formula & space group & case & method & remark & result \\
\hline
methylated a-SiO2 representing SiOCH, with surface densities of 2.8 nm⁻² for Si-CH3 and 1.4 nm⁻² for OH & - & reaction O-H* + SiMe3Cl → O-SiMe3* + HCl (SiMe3Cl = chlorotrimethylsilane), lateral cell area 1.45 nm², under 10 Pa of gas & transition-state theory on HSE06-D3(BJ)//r2SCAN+rVV10 & r2SCAN+rVV10 missed its lab check on sticking probabilities; one patch of a glass that a learned potential made; the slab may have a lower form & Arrhenius activation energy referenced to the adsorbed state at 250 °C 1.40 eV; log10[k(250 °C)/s⁻¹] for the adsorbed precursor state reacting -1.8; common logarithm of the rate coefficient for the reverse process (per second) at 250 °C -2.4; log10 of the reaction probability per surface collision at 250 °C -12.1 \\
a-InGaZnO4 with OH coverage of 6.9 nm⁻² & - & N atom (in C10H31N5Ta; bonded to H, 2 C and Ta; donating an H bond to O) of reacted Ta(NMe2)5 (turned into C10H31N5Ta (with H from the slab, on Ga and O)), coverage 0.86 × 10¹⁴ cm⁻² & r2SCAN on r2SCAN+rVV10 geometries & one small patch, and a learned potential made the glass; the surface is metastable, as it has a lower form; other products may be lower & net Bader charge of the nitrogen atom in the ground state -1.25 e; N Bader charge (core-hole state, incl. hole charge) -1.21 e; ΔN_Bader of the adsorbate (core-hole state minus ground state, overestimates charge transfer) 0.14 \\
monoclinic HfO2 & #14 & substitutional Rh on the Hf site (Rh_Hf), M_tot = 1 μ_B at q = -2, M_tot = 0 μ_B at q = -3, metastable state at q = -3 & DD-r2SCAN & a lower electronic state was found; one vibration describes it poorly; the host also self-traps holes; such values missed their lab check & PL band width W(0 K) for hole capture by the -3 state 0.49 eV \\